Task: estimate the ωB97M-V//r2SCAN+rVV10 with a CCSD(T) cluster correction result for the reaction O-H* + O-TiI3* → (O)2TiI2* + HI (later ligand exchange; following O-H* + TiI4 → O-TiI3* + HI; the grafted Ti is bonded to one O and one OH of the surface) on amorphous SiO<sub>2</sub> with an areal OH density of 4.1 groups/nm² (slab model with a 1.45 nm² lateral cell) (remark: r2SCAN+rVV10 missed its lab check on barriers; one patch of a glass that a learned potential made).
Answer: E<sub>act</sub> 0.60 eV and reverse barrier height with respect to the products in their adsorbed state 0.46 eV

Task: estimate the transition-state theory on HSE06-D3(BJ)//r2SCAN+rVV10 result for the reaction H* + H* → H2(g) (recombinative desorption) at two top atoms that face each other across a trough (Si-H and Ge-H) on H-covered Si(110) (1.25 nm² cell) (remark: r2SCAN+rVV10 missed its lab check on barriers).
Answer: log10 of k in 1/s for the activated step at a temperature of 400 °C -1.1, log10 of k in 1/s for the activated step at a temperature of 600 °C 2.6, log10 of k in 1/s for the activated step at a temperature of 800 °C 4.9 and log10 of k in 1/s for the activated step at a temperature of 1000 °C 6.4

Q: What does rev-vdW-DF2 give for the band of the antisymmetric deformation of CH3 bonded to In (4 modes per cell) at the reacting site after the step InMe3 → InMe2* + Me* on clean Rh(111) (computational cell 1.0 nm² in area) (remark: not checked against measurements; the product may have lower forms)?
A: The IR band intensity per simulation cell (electric field along the surface normal) is 0.2 km/mol.

Task: estimate the harmonic transition-state theory on optB88-vdW//rev-vdW-DF2 result for the surface dissociation step Hf(NH<sub>3</sub>)Br<sub>2</sub>* + * → Hf(NH<sub>3</sub>)Br* + Br* on Hf/N-terminated HfN(100) (remark: the same calculation in rev-vdW-DF2 missed its lab check on barriers).
Answer: log10 k<sub>fwd</sub> (s⁻¹) at 200 °C 5.6, log10 k<sub>fwd</sub> (s⁻¹) at 300 °C 6.8 and log10 k<sub>fwd</sub> (s⁻¹) at 400 °C 7.7

Task: estimate the transition-state theory on RPBE with r2SCAN+rVV10's prefactor result for a single Ni adatom at a B step (with a triangular microfacet) of Au(111) (remark: the same calculation in r2SCAN+rVV10 missed its lab check on barriers; the adatom is metastable, as it's lower once it enters or rearranges the surface).
Answer: Γ<sub>hop</sub> per path for step descent at 25 °C 19000 s⁻¹, Γ<sub>hop</sub> per path for step descent at 100 °C 880000 s⁻¹, Γ<sub>hop</sub> per path for step descent at 250 °C 6.7e+07 s⁻¹ and Γ<sub>hop</sub> per path for step descent at 400 °C 7.4e+08 s⁻¹

Task: estimate the r2SCAN+rVV10 result for GaN(0001) with a 3:4 F:top-layer Ga ratio, after substitution of 5.7 N nm⁻² by 3 F apiece (periodic surface cell, 1.05 nm² in area) (remark: a rebuilt layer, which a real surface needn't reach; the polar slab has an unscreened field).
Answer: back-bond scission count per cell 3

Task: estimate the one-shot HSE06 on r2SCAN+rVV10 orbitals and geometries result for a freestanding Ga<sub>2</sub>O<sub>3</sub> membrane with (100) faces and 6 cation layers, taken from the β polymorph (C2/m) (indexing cell 12.2 × 3.0 × 5.8 Å, 2×1 surface supercell, bare faces, 1 Al-for-Ga substitution per 35 Å² cell, centrally placed dopants) (remark: not checked against measurements; the k-mesh can miss a band edge).
Answer: higher of the two faces' vacuum levels minus the valence band edge energy 8.18 eV, lower of the two faces' vacuum levels minus the valence band edge energy 8.06 eV, higher-vacuum-level-side electron affinity 4.13 eV, electron affinity relative to the lower of the film's two vacuum levels 4.01 eV and theoretical VBM–CBM gap (counting any surface states) 4.05 eV

Q: What does RPBE//rev-vdW-DF2 give for single N atom on the Ir(111) surface bearing 1.9 CH3C5H4 per nm² (slab area 1.61 × 10⁻¹⁴ cm² per cell) (remark: the same calculation in rev-vdW-DF2 missed its lab check on clean surfaces)?
A: The formation energy relative to NH<sub>3</sub>(g) and H<sub>2</sub>(g) is 1.02 eV.

Task: estimate the HSE06+D3(BJ)//r2SCAN+rVV10 result for Mo_2 on clean Si(100)-p(2×2) with buckled dimers (lowest-energy structure found, unreacted with the surface) (remark: the same calculation in r2SCAN+rVV10 missed its lab check; may include a change of the surface itself; the intact adatom is only metastable; rests on an intact structure that is metastable against reacting with the surface; the program warned about an electronic state).
Answer: island binding energy per atom with respect to well-separated adatoms (> 0 if bound) 0.70 eV and dissociation energy for loss of one atom as an isolated adatom 1.39 eV

Task: estimate the HSE06 ΔSCF on r2SCAN+rVV10 geometries result for an O atom (in C5H7O2; bonded to C, and to 3 La of the surface) of reacted acetylacetone (enol) (split into C5H7O2 (on La) and H (on O)) on bare hexagonal La2O3(0001) (coverage 0.83 per nm²) (remark: its lab check passed, but had no case like this; the substrate's O line converged slowly; other products may be lower; a little less sure, as it converged slowly).
Answer: ΔBE(O 1s) vs. the substrate peak 3.02 eV

Task: estimate the rev-vdW-DF2 result for an ordered monolayer of the phosphonic acid C6H6F9O3P (R-PO(OH)2 → RPO3H* + ½ H2, R = 1H,1H,2H,2H-perfluorohexyl) on clean Al(111) (grafting density 2.42 molecules/nm², 1 per simulation cell) (remark: not checked against measurements; a thicker slab binds a little more weakly).
Answer: energy of reaction per attached molecule starting from the unfunctionalised substrate and the gas (negative if downhill) -2.81 eV and energy change per unit area on reaction of the gas with the uncoated surface (negative if energy is released) -6.8 eV/nm²

Q: What does HSE give for a Hf interstitial (Hf<sub>i</sub>) in α-Al<sub>2</sub>O<sub>3</sub> (in the lowest-energy configuration along its migration path) (remark: not checked against measurements)?
A: The trace of the relaxation volume tensor for q = +2, E<sub>F</sub> at the VBM is 28.5 Å³ and the relaxation volume in charge state +2 with the Fermi level at the conduction band minimum is 44.9 Å³.

Q: What does DD-PBE0 on HSE06 geometries give for a Ge–Be defect pair (Ge<sub>Ga</sub>–Be<sub>Ga</sub>) in beta-Ga<sub>2</sub>O<sub>3</sub> (charge +1, spin 1/2, on the Ga site with 4 O at a mean 1.84 Å and the Ga site with 4 O at a mean 1.84 Å, about C1 symmetry, nucleus: Ge with 4 O at 1.76 to 1.78 Å, part of the defect, 3.35 Å from the atom with the most spin) (remark: the isotropic part lacks core polarization)?
A: The a<sub>iso</sub>(⁷³Ge) is 0.25 MHz and the anisotropic ⁷³Ge hyperfine coupling constant b (A∥ = a + 2b) is -0.06 MHz.

Q: What does rev-vdW-DF2 give for an ordered monolayer of the phosphonic acid C11H25O3P (R-PO(OH)2 → RPO3H* + H*, R = undecyl, H* on a surface anion) on bare rutile TiO<sub>2</sub>(110) (grafting density 5.23 molecules/nm², 2 per simulation cell) (remark: this kind of calculation missed its lab check; sensitive to the slab's thickness; not every molecule is bonded to the surface; protons moved, so the layer isn't quite the equation's product)?
A: The coating thickness t (highest atom of the surface before coating to highest atom of the monolayer, H ignored) is 15.5 Å.

Q: What does r2SCAN+rVV10 with PBEsol's Born charges and ε∞ give for Lu-doped rutile TiO<sub>2</sub> with 1 Lu replacing Ti and 1 interstitial H per 16 formula units (lowest-energy arrangement identified, unstressed, P1, a ≤ b in the ideal rutile setting, single-domain constant-strain response at 0 K) (remark: this method missed its lab check; the rutile cell can't hold a distortion that may lower it; the cell is polar, so this may be a frozen ferroelectric's response; undoped rutile TiO2 comes out much too soft)?
A: The isotropic average of the static dielectric tensor is 218, the a-axis static dielectric constant is 156, the static ε<sub>r</sub> along b is 186 and the static dielectric constant along c is 312.

Q: What does r2SCAN ΔSCF give for a Zn atom (neighbours O at 1.95, 1.98 and 2.05 Å; H at 1.70 Å; nearest metal In at 3.03 Å; 1.7 Å from the defect) at an O vacancy holding one H (charge -1; as H on metal; the missing O was bonded to 1 In and 3 Zn; nearest metals Zn at 1.5 Å, Zn at 1.9 Å, In at 2.2 Å, Zn at 2.7 Å and Zn at 2.9 Å) in amorphous In-Zn oxide (In:Zn = 1:3) (remark: not checked against measurements; a learned potential made the glass; it may ionize in a larger cell; metals trap two of the electrons, and in HSE06 such forms are almost never as stable as charge +1; without the cell's charged background, about 0.2 eV higher per unit of positive charge)?
A: The Zn 2p core-level shift (CLS) from the mean Zn binding energy in the pristine film is 0.11 eV.

Task: estimate the HSE result for an O vacancy with added N near the interface of amorphous SiO2 on β-Ga2O3(-201) (1.0 Å into the β-Ga2O3 from interface 1) (remark: one site in one model; this method missed its lab check).
Answer: isotropic HFCC (17O) of the atom with the largest spin population, charge state +1 -23.1 MHz

Q: What does r²SCAN give for intragranular diffusion of H in bulk W (remark: this method missed its lab check)?
A: The activation energy of diffusion, E<sub>a</sub>, with any defect formation energy included is 0.22 eV.

Q: What does PBEsol on r2SCAN geometries give for Sn diffusion via vacancies in TaN [P-6m2] (N sublattice, paired with V_N, rich limits at the elemental references or the onset of spontaneous vacancy formation, other compounds not considered) (remark: the same calculation in r2SCAN missed its lab check; may not be converged with the cell's size; a structure wasn't relaxed in its final electronic state; diffusion in real samples may be far faster)?
A: The activation energy of diffusion with equilibrium vacancies, Ta-rich is 6.06 eV and the activation energy of diffusion with equilibrium vacancies, N-rich is 8.73 eV.

Task: estimate the rev-vdW-DF2 result for the reaction Sc(Me-amd)3* → Sc(CH3NC(CH3)NCH2)(Me-amd)2* + H* on Al/Sc-terminated Al3Sc(111) precovered with 6.9 H per nm² (2.03 nm² cell, Me-amd: N,N'-dimethylacetamidinate) (remark: this method missed its lab check on clean surfaces' barriers; the layer rearranges into a higher form than its reference, and a lower one may exist; the search may have missed a lower arrangement of the layer; it binds differently on the clean surface).
Answer: transition-state energy relative to that on the clean surface, both referenced to the gas phase 0.86 eV

Q: What does TASK on r2SCAN geometries give for InAs:Ga (F-43m, N_Ga = 2.8×10²⁰ cm⁻³, 1.56% of In sites) (ordered doping with neutral centers, lattice parameters constrained to undoped r2SCAN+rVV10 values, excluding spin-orbit coupling) (remark: not checked against measurements)?
A: The rms electron–defect scattering matrix element of the dopant multiplied by supercell volume Ω, for q = 0.45 Å⁻¹ at 1.25 eV from the conduction band edge is 68 eV Å³.

Task: estimate the optB88-vdW//rev-vdW-DF2 result for the Al(C2H5)2 + RuCl2(CO)3 → Al(C2H5)2Cl + RuCl(CO)3 reaction with all species adsorbed on Al/Ru-terminated RuAl(110) (remark: this method puts whole depositions too far uphill).
Answer: reaction energy for separately adsorbed reactants and products -0.85 eV

Q: What does r2SCAN+rVV10//rev-vdW-DF2 give for SiHCl<sub>3</sub> on the Si-terminated (10-12) surface of NbSi<sub>2</sub> precovered with 11.7 F/nm² (slab area 1.53 × 10⁻¹⁴ cm² per cell) (remark: the same calculation in rev-vdW-DF2 missed its lab check on clean surfaces; the surface itself rearranges; the layer rearranges into a lower form than its reference; may include a further rebuilding of the surface)?
A: The adsorption energy, with more negative values meaning stronger binding is -0.40 eV.

Q: What does r2SCAN on HSE06 geometries give for a Mg–Cd defect pair (Mg<sub>Ga</sub>–Cd<sub>Ga</sub>) in zincblende GaP [F-43m] (charge -1, spin 1/2, about Cs symmetry, nucleus: P with 4 Ga at 2.36 to 2.37 Å, 7.72 Å from the atom with the most spin)?
A: The atomic spin population (Voronoi partitioning) is 0.032 electrons.